WMoN2 (P-3m1), +3% biaxial strain in the (11-20) plane, other dimensions held by PET-OMAD-S (machine-learned potential) => energy relative to the unstrained cell 45.13 meV/atom, mean in-plane stress, positive in tension 23.02 GPa
Cu2FeSiTe4 (Fmm2, no. 42), +1.6% isotropic strain within the (001) plane by SevenNet-0 (machine-learned potential) => energy relative to the unstrained cell 1.645 meV/atom, mean in-plane stress, positive in tension 0.648 GPa
LaAlO3 (I4/mcm, no. 140), under +3% shear between [110] and [001] by r2SCAN meta-GGA => energy relative to the unstrained cell 4.150 meV/atom, shear stress 4.500 GPa
WMoO6 (P4cc, no. 103), -1% isotropic strain within the (001) plane by DFT (PBEsol) => energy relative to the unstrained cell 1.874 meV/atom, mean in-plane stress, positive in tension -1.693 GPa
InGa2Sb3 (I-4m2, no. 119), +2.4% isotropic strain within the (100) plane by DFT-LDA => energy relative to the unstrained cell 10.74 meV/atom, mean in-plane stress, positive in tension 2.422 GPa
Ru2PtNiGe4 (Pm, no. 6), +0.8% isotropic strain within the (001) plane by DFT (PBE) => energy relative to the unstrained cell 1.374 meV/atom, mean in-plane stress, positive in tension 1.922 GPa
In2PAs (P-4m2, no. 115), -3% isotropic strain within the (001) plane by PET-OMAD-S (machine-learned potential) => energy relative to the unstrained cell 12.29 meV/atom, mean in-plane stress, positive in tension -2.481 GPa
Ge2N2O (Cmc21, no. 36), uniaxially strained by +2.4% along [001], zero transverse strain by PET-OMat-S (machine-learned potential) => energy relative to the unstrained cell 5.878 meV/atom, uniaxial stress, positive in tension 5.403 GPa
Ge3Si (P-6m2, no. 187), ε_[0001] = -1%, uniaxial by GFN1-xTB (tight binding) => energy relative to the unstrained cell 0.928 meV/atom, uniaxial stress, positive in tension -1.237 GPa
PdNiSi2 (Pmc21, no. 26), ε_[001] = +1%, uniaxial by MACE-MPA-0 (machine-learned potential) => energy relative to the unstrained cell 0.643 meV/atom, uniaxial stress, positive in tension 1.535 GPa
Cs2PbSnBr6 (P4/mmm), +1.2% uniaxial strain along [100] by DFT (PBE) => energy relative to the unstrained cell 0.693 meV/atom, uniaxial stress, positive in tension 0.462 GPa
Ti3Ta3Al2C4 (P-3m1), -1.6% biaxial strain in the (11-20) plane by MACE-MPA-0 (machine-learned potential) => energy relative to the unstrained cell 8.665 meV/atom, mean in-plane stress, positive in tension -6.926 GPa
Ba2HfZrO6 (Fm-3m, no. 225), +0.5% isotropic strain within the (001) plane by DFT (PBEsol) => energy relative to the unstrained cell 0.731 meV/atom, mean in-plane stress, positive in tension 1.829 GPa
Ga3Al3N5As (Cm, no. 8), -2% isotropic strain within the (010) plane by PET-OMat-S (machine-learned potential) => energy relative to the unstrained cell 9.095 meV/atom, mean in-plane stress, positive in tension -5.471 GPa
LaAsTe3 (P21/m, no. 11), ε_[100] = -1.5%, uniaxial by DFT (PBE) => energy relative to the unstrained cell 2.034 meV/atom, uniaxial stress, positive in tension -1.410 GPa
HfZrO4 (P21/m, no. 11), under +2.25% shear between [100] and [010] by DFT (PBE) => energy relative to the unstrained cell 1.000 meV/atom, shear stress 1.248 GPa
Zn3S2Te (I-4m2, no. 119), -1.5% isotropic strain within the (001) plane by DFT (PBE) => energy relative to the unstrained cell 2.613 meV/atom, mean in-plane stress, positive in tension -1.230 GPa
HfTiBr5Cl3 (P1, no. 1), +3% biaxial strain parallel to (001), zero out-of-plane strain by PBE+D3(BJ) => energy relative to the unstrained cell 4.082 meV/atom, mean in-plane stress, positive in tension 0.808 GPa
Pt2AgCu5 (Cmmm), +0.75% biaxial strain in the (010) plane by DFT (PBEsol) => energy relative to the unstrained cell 0.542 meV/atom, mean in-plane stress, positive in tension 1.136 GPa
InGaO3 (R3c, no. 161), +3% biaxial strain parallel to (0001), zero out-of-plane strain by AM05 => energy relative to the unstrained cell 26.63 meV/atom, mean in-plane stress, positive in tension 11.77 GPa
Ti3CuAl2 (P2/m, no. 10), -1% isotropic strain within the (001) plane by EAM (force field) => energy relative to the unstrained cell 1.970 meV/atom, mean in-plane stress, positive in tension -1.966 GPa
WMoS2Te2 (P3m1), +4.5% biaxial strain in the (0001) plane by PET-OMat-S+D3(BJ) (machine-learned potential) => energy relative to the unstrained cell 53.96 meV/atom, mean in-plane stress, positive in tension 8.566 GPa
Ta2PdSe6, ultrathin sheet, ΔL/L_0 = +1.6% along the in-plane direction orthogonal to a shortest lattice vector, other dimensions clamped by MACE-MPA-0 (machine-learned potential) => energy relative to the unstrained cell 2.235 meV/atom, uniaxial stress, positive in tension 1.223 N/m
Ti5NbN6 (C2/m, no. 12), +3% biaxial strain parallel to (001), zero out-of-plane strain by CHGNet 0.3.0 (machine-learned potential) => energy relative to the unstrained cell 28.58 meV/atom, mean in-plane stress, positive in tension 14.49 GPa
MgBiVO5 (P21/c, no. 14), +0.8% isotropic strain within the (001) plane by PET-OMat-S (machine-learned potential) => energy relative to the unstrained cell 0.733 meV/atom, mean in-plane stress, positive in tension 0.998 GPa
CsCu2Br3 (Cmcm, no. 63), ε_[010] = +0.5%, uniaxial by PET-OMAD-S (machine-learned potential) => energy relative to the unstrained cell 0.018 meV/atom, uniaxial stress, positive in tension 0.041 GPa
K4CuAlF8 (C2/m, no. 12), -3% biaxial strain parallel to (001), zero out-of-plane strain by DFT (PBEsol) (remark: doubtful) => energy relative to the unstrained cell 12.27 meV/atom
zinc blende AlAs, -2% isotropic strain within the (001) plane by PET-OMat-S (machine-learned potential) => energy relative to the unstrained cell 6.688 meV/atom, mean in-plane stress, positive in tension -2.289 GPa
Li2PdH4 (I4/mmm, no. 139), -1.5% isotropic strain within the (001) plane by MACE-MPA-0 (machine-learned potential) => energy relative to the unstrained cell 1.181 meV/atom, mean in-plane stress, positive in tension -1.311 GPa
YZn3PAs2 (P-6m2, no. 187), +0.75% isotropic strain within the (11-20) plane by PET-OMAD-S (machine-learned potential) => energy relative to the unstrained cell 0.916 meV/atom, mean in-plane stress, positive in tension 0.770 GPa
W3Ag (P2/m, no. 10), +0.5% isotropic strain within the (001) plane by MACE-MPA-0 (machine-learned potential) => energy relative to the unstrained cell 0.894 meV/atom, mean in-plane stress, positive in tension 1.765 GPa
Tl-2201 (Tl2Ba2CuO6) (I4/mmm, no. 139), +2.25% biaxial strain parallel to (100), zero out-of-plane strain by MACE-MPA-0 (machine-learned potential) => energy relative to the unstrained cell 8.277 meV/atom, mean in-plane stress, positive in tension 3.361 GPa